Calculations on hafnium incorporated at one Al lattice site 5.7 Å beneath the NiAl(100) surface (Al-terminated) with rev-vdW-DF2 (remark: this method missed its lab check on pure metals; the clean slab may be magnetic) yield a substitutional formation energy E_form (Hf supplied by solid hafnium, Al removed to solid aluminum) of 0.85 eV.

With non-spin-polarized r2SCAN+rVV10//rev-vdW-DF2, we obtain for the reaction SiI2CH3* → CH3* + SiI2* on tetragonal MoSi2(110) (remark: the same calculation in rev-vdW-DF2 missed its lab check; these minima needn't be the lowest) an ETS − E_min, with min the local minimum just before the transition state of 2.108 eV and a barrier of the reverse reaction from the nearest minimum on the product side of the transition state of 1.271 eV.

With PBEsol ΔSCF on HSE06 geometries, we obtain for an added P atom (bonded to 3 Si at 2.24 to 2.30 Å; 0.9 Å into the Si from the interface) at a Si dangling bond (backed by three Si, a model of the Pb1 centre) with P in place of the Si (charge 0; 0.9 Å into the Si from the interface) in a stack of Si4O5N2-on-silicon system with (001) substrate orientation (remark: atoms' shifts narrowly missed their lab check; one small model of the interface) a P 2p3/2 BE (vs. Si VBM, calibrated to one measured peak) of 128.76 eV.

With r2SCAN-D4//ωB97X-D3(BJ), we obtain for the gas-phase protolysis TiBr2I2 + HI → TiBrI3 + HBr (remark: the same calculation in ωB97M-V missed its lab check on activation energies) a singlet TS enthalpy relative to isolated reactants (T = 298 K) of 50.4 kJ/mol.

With HSE06, we obtain for the Y-Zr pair (Y_Hf–Zr_Hf) in polar orthorhombic hafnium dioxide (Pca21) (charge 0, spin 1/2, about C1 symmetry, nucleus: O with 3 Hf at 2.13 to 2.25 Å and 1 O at 2.35 Å, with the most spin) (remark: the electron may be partly the host's own) an isotropic ¹⁷O hyperfine constant A_iso of -53.6 MHz, an anisotropic part b of the ¹⁷O hyperfine interaction (A∥ = a_iso + 2b) of -92.5 MHz, a nuclear quadrupole coupling constant of ¹⁷O of -9.22 MHz, an EFG asymmetry (Vxx − Vyy)/Vzz of 0.07, a local spin population from Voronoi analysis of 0.585 electrons and an atomic s spin population ρs (PAW sphere) of 0.011 electrons.

With LAK on r2SCAN geometries, we obtain for Sb-doped Si3Ge (P-4m2, 0.521% of Si sites substituted, 1.9×10²⁰ cm⁻³) (chemically ordered alloy, neutral supercell dopants, site coordinated by 2 Si + 2 Ge, host r2SCAN lattice constants, mm2 site symmetry, SOC neglected) (remark: not checked against measurements; another form is close in energy, and other methods may prefer it) an energy shift of the top of the valence band on doping, with the cores of the host atoms lined up of -0.009 eV, an unfolded spectral weight of the valence band maximum of 99 %, a fraction of the valence band edge state on antimony of 0.5 %, a host-core-aligned shift of the conduction band minimum (CBM) with doping of -0.023 eV, an unfolded weight at the conduction band edge Ec of 100 % and a Sb-projected weight of the conduction-band edge of 1.2 %.

Calculations on the reaction O-SiHMe2* + NH3 → O-SiMe2(NH2)* + H2 (co-reactant's ligand exchange; following O-H* + SiH2Me2 → O-SiHMe2* + H2; the grafted Si is bonded to one O of the surface) on α-cristobalite SiO2(101) surface with 4.9 single silanol groups/nm² (1.63 nm² supercell) with HSE06-D3(BJ)//r2SCAN+rVV10 yield a vacuum-aligned lowest empty level of the slab after reaction and purge of any gaseous product of -1.01 eV.

Calculations on interstitial H diffusion in hafnium diboride (HfB2) (P6/mmm) (along [001], the slowest diffusion direction, tunneling neglected) with PBEsol + harmonic transition-state theory on rescaled r2SCAN geometries and vibrations (remark: not checked against measurements) yield a log₁₀ D (D in m²/s) at 100 °C of -23.6, a log₁₀ D (D in m²/s) at 400 °C of -15.6, a log₁₀ D (D in m²/s) at 800 °C of -11.9, an activation energy for diffusion from the Arrhenius slope at 400 °C of 1.33 eV and a log10 of the diffusion pre-exponential factor D0 (m²/s) at 400 °C of -5.7.

With HSE06 on r2SCAN geometries, we obtain for an In atom (bonded to 6 O at 2.12 to 2.25 Å) in amorphous In-Ga oxide (In:Ga = 1:2) (defect-free, quenched sample 4) (remark: such values missed their lab check, which had only other elements; a learned potential made the glass) a ¹¹⁵In NQCC (C_Q) of 115 MHz.

Calculations on the etch step *Zr + *OH + HF(g) + NH3(g) → *Zr-F + H2O(g) + NH3(g) (HF turning OH into H2O, with NH3 as the proton's relay) on hydroxylated monoclinic ZrO2(-111) carrying 2.3 on-top (terminal) OH, 2.3 bridging OH and 2.3 H2O per square nanometre (1.33 nm² surface cell) with r2SCAN+rVV10 yield a computed pre-reaction bandgap of the thin slab with surface states of 4.48 eV and a computed post-step slab gap (thin slab, incl. surface states, free of gaseous products) of 4.44 eV.

With DD-r2SCAN, we obtain for Re incorporated on the Al sublattice in aluminium nitride (AlN) (μ_tot(q = +1) = 1 μB, μ_tot(q = 0) = 0 μB) (remark: such barriers missed their lab check, and real ones can be far lower) a classical electron trapping barrier from configuration-coordinate potential energy curves, defect charge +1 before capture of 2.23 eV and a Marcus-theory energy barrier to electron capture, initial charge +1 of 1.53 eV.

With HSE06 ΔSCF on r2SCAN+rVV10 geometries, we obtain for a C atom (bonded to 2 H and C, and to Ga of the surface) of intact adsorbed C2H4 on bare GaN(10-10) surface (at a coverage of 1.01/nm²) (remark: not checked against measurements) a C 1s binding energy minus that of C bonded to 2 H and C in gaseous C2H4 of -2.40 eV.

Calculations on a self-supporting film (orientation (001), thickness 2.34 nm) of tantalum monoarsenide (TaAs) (I41md) (16-atomic-layer slab, asymmetrically terminated, topmost layer Ta) with RPBE on rescaled r2SCAN geometries (remark: a lower magnetic state may have been missed; the relaxation wasn't fully converged) yield an electronic density of states at the Fermi energy, N(EF) of 0.326 states/(eV atom).

Calculations on pristine fcc Cu (uniaxial tension normal to (410) at 0 K, lateral lattice fixed, no shear, minimal cell (slip suppressed)) with r²SCAN yield a mean in-plane stress at the peak normal stress, tension positive of 16.3 GPa.

Calculations on layered hexagonal (held flat) AlN with Li on 12.5% of the cation sites and Hf on 25% of the cation sites (stress-free, one quasi-random Al30Hf12Li6N48 cell) with HSE06 on r2SCAN+rVV10 geometries (remark: not checked against measurements) yield an E_VBM − E_VBM(wurtzite), aligned at the anions of 0.17 eV and a ΔEc relative to wurtzite (anion-aligned) of 0.07 eV.

Calculations on the reaction SiH2Cl* + H* → SiH2* + HCl(g) (elimination from an adsorbed fragment; the group's Cl leaves with the other site's H) at two bonded surface atoms (Si-SiH2Cl and C-H) on otherwise H-covered 4H-SiC(11-20) (1.07 nm² cell) with HSE06-D3(BJ)//r2SCAN+rVV10 with a ωB97M-V cluster correction (remark: not checked against measurements; the reference surface relaxed to a lower form) yield a reaction energy ΔE with the products at infinite separation of 3.09 eV, a ΔEr to the adsorbed state, before desorption of 2.89 eV and a desorption energy of the gas-phase product of 0.20 eV.

With LDA, we obtain for La-doped polar orthorhombic HfO2 (Pca2₁) with La on 6.25% of cation sites, compensating vacancies on 1.56% of O sites, and the dopants filling adjacent cation planes normal to b in turn (polarization flipped uniformly in a stress-free Hf30La2O63 cell, polar layers and nonpolar spacers trading roles) (remark: not checked against measurements) a ΔE between final and initial polarization states, E_final − E_initial, with dopants kept on their original sites of 17.5 meV per formula unit and a ½ΔP on switching, c-axis component of 51.0 μC cm⁻².

With HSE06, we obtain for oxygen vacancy near the HfO2/Ge(001) interface (in amorphous HfO2, 3.4 Å from interface 1 (HfO2 on the top Ge(001) surface), site bonded to 3 Hf) (remark: one site in one model; includes a wider rearrangement of the stack; the defect moves or rebonds away from this site; a lower structure may be missing; this method missed its lab check; includes rebonding) a total mass-weighted displacement, +2/0 of 16.9 amu^½ Å.

Calculations on subsurface F interstitial in Pd(111) (least tightly bound of 3 adsorbed F per cell (5.0 per nm²), incorporated at its most favorable site 2.15 to 4.3 Å into the slab, with the others kept on the surface) with rev-vdW-DF2 (remark: this method missed its lab check on pure metals; a host atom moved far off its site) yield an energy difference ΔE with respect to F at the surface adsorption site of 2.57 eV.

With LAK on r2SCAN geometries, we obtain for substitutionally Te-doped InAlP2 (P-4m2, 1.56% of P sites, 3.4×10²⁰ cm⁻³) (chemically ordered alloy, periodic neutral impurities, r2SCAN lattice of the undoped host, spin-orbit coupling neglected) (remark: not checked against measurements) an electron–dopant coupling strength (RMS matrix element × cell volume, Δk = 1.11 Å⁻¹, 0.14 eV from the CB edge) of 98 eV Å³.

Calculations on rock-salt CaO with 1 Zn for Ca in 16 formula units (stress-free, space group I4mm) with r2SCAN+rVV10 (remark: not checked against measurements; functionals give different space groups) yield a ⟨Ca–X⟩ bond length of 2.377 Å, a minimum Ca bond distance d_min of 2.351 Å, an effective coordination number (ECoN) of Ca of 6, a max. Ca displacement from ideal site of 0.03 Å, a ⟨Zn–X⟩ bond length of 2.306 Å and a minimum Zn bond distance d_min of 2.284 Å.

With ωB97M-V/SMD//B3LYP-D4, we obtain for the aqueous cleavage of the Ge-Ge bond of GeH(OH)2-GeH3 (a cluster model of germanium) by HF2⁻ with NH4⁺ (3 further explicit waters, etchant at 1 mol/L, its parts already together, associative path) (remark: this method missed its lab check) an electronic energy ΔE of the prereaction complex referenced to the free reactants of -50.5 kJ/mol, a relative electronic energy of TS1 (Ge–F bond forming, separated reactants = 0) of -11.8 kJ/mol, an electronic energy of formation of the first intermediate (adduct) from the isolated reactants of -23.5 kJ/mol, an electronic energy of the second transition state (Ge–Ge bond breaking) with respect to the isolated reactants of 72.8 kJ/mol, an electronic energy of the second intermediate (bond cleaved, new group on the central atom) relative to the separated reactants of 62.3 kJ/mol and an electronic energy of the third transition state (hydrogen transfer) with respect to the separated reactants of 73.1 kJ/mol.

Calculations on an O atom (bonded to 1 In, 1 Ga and 2 Zn; 3.09 Å from the defect) at an O vacancy holding one H (charge -1; as H on metal; the missing O was bonded to 1 In, 1 Ga and 2 Zn; nearest metals Ga at 1.7 Å, Zn at 1.9 Å, In at 2.1 Å, Zn at 2.2 Å and Zn at 3.4 Å) in a-InGaZnO4 obtained at a quenching rate of 270 K ps⁻¹ with LAK on r2SCAN geometries (remark: such values missed their lab check; a learned potential made the glass; metals trap two of the electrons, and in HSE06 such forms are almost never as stable as charge +1) yield a ¹⁷O C_Q of 3.69 MHz.

With r²SCAN, we obtain for polar orthorhombic (Pca21) HfO2 with Gd on 6.25% of the cation sites and compensating vacancies on 1.56% of the O sites ((001) film at +1% biaxial strain, one quasi-random Hf30Gd2O63 cell, uniform polarization reversal with the polar and spacer layers swapping roles) (remark: the same calculation in r2SCAN+rVV10 missed its lab check; real films switch at far lower fields) an intrinsic coercive field from max. dE/dP along the path, forward switching of 17.5 MV/cm and an intrinsic coercive field for backward switching, from the steepest slope of the energy path of 18.0 MV/cm.

Calculations on an ordered monolayer of the carboxylic acid C7H5F9O2 (R-COOH → RCOO* + ½ H2, R = 1H,1H,2H,2H-perfluorohexyl) on clean Pt(111) single-crystal surface (3.75 molecules per square nanometre, with 1 in the computational cell) with rev-vdW-DF2 (remark: this kind of calculation missed its lab check; such tilts were far too large) yield an inclination of the molecular tails to the surface normal of 36 °.

Calculations on the first saddle point along the Si–O bond-breaking path for Si(OSiH3)(OH)2-OSiH3 (SiO2 cluster model) + F⁻ in water (4 further explicit waters, etchant at 1 mol/L, associative path; at this point: Si-F forms) with ωB97M-V/SMD//B3LYP-D4 yield a WBI of the Si–O bond to the leaving group of 0.64, an IAO atomic charge at the Si centre of 1.89 e, an IAO charge q(O) of the leaving atom of -1.03 e and a Wiberg index of the developing Si···F bond of 0.23.

Calculations on the reaction Si2Cl6(g) → Si2Cl5* + Cl* (dissociative adsorption) at the two atoms of one dimer (bare Si and bare Si) on otherwise chlorine-terminated Si(001)-2×1 surface (2.36 nm² supercell) with transition-state theory on rev-vdW-DF2//r2SCAN+rVV10 (remark: r2SCAN+rVV10 missed its lab check on barriers) yield a log10 of the rate constant (s⁻¹) for reaction from the adsorbed state at 800 °C of 9.8 and a log10 of the rate constant (s⁻¹) for reaction from the adsorbed state at 1000 °C of 10.2.

Calculations on the aqueous cleavage of the Si-H bond of SiH(GeH3)2-H (a cluster model of SiGe) by HF2⁻ with NH4⁺ (3 further explicit waters, etchant at 1 mol/L, its parts already together, associative path) with ωB97M-V/SMD//B3LYP-D4 (remark: this method missed its lab check) yield a largest free energy barrier at 25 °C measured from the reactants or any preceding minimum of 83.4 kJ/mol and a base-10 logarithm of the per-bond Eyring rate in s⁻¹ at 25 °C and a pre-associated etchant concentration of 1 mol L⁻¹ of -1.8.

With HSE06 on r2SCAN geometries, we obtain for an O atom (bonded to 2 Ga and 1 Zn at 1.84 to 2.02 Å) in amorphous gallium zinc oxide with an atomic Ga:Zn ratio of 2:1 (undefected host, quenched structure no. 7) (remark: such values missed their lab check; a learned potential made the glass) a ¹⁷O C_Q of 6.44 MHz.

Calculations on defect complex of N_O and H near the interface of amorphous Al2O3 on amorphous In3GaZn2O8 (0.1 Å from interface 1 on the amorphous In3GaZn2O8 side) with HSE06 (remark: one site in one model) yield a net magnetic moment (spin only) in charge state +2 of 0.00 μ_B.

With RPBE + harmonic transition-state theory on rescaled rev-vdW-DF2 geometries and vibrations, we obtain for outward N diffusion at Al3Ti(110) (Al-terminated) (4 N adatoms per cell (5.7 nm⁻²), the most weakly bound one resurfacing from its preferred site at most 2.15 Å deep to its preferred surface site while the rest remain adsorbed) (remark: not checked against measurements) a log₁₀[k(200 °C)/s⁻¹] of 10.4, a log₁₀[k(300 °C)/s⁻¹] of 10.8 and a log₁₀[k(400 °C)/s⁻¹] of 11.1.

Calculations on Bi migration by the vacancy mechanism in TiB2 (P6/mmm) (on Ti's site, paired with a vacancy of Ti) with r²SCAN (remark: this method missed its lab check; may not be converged with the cell's size; an upper bound) yield an extrinsic diffusion activation energy (fixed vacancy concentration) of 4.74 eV.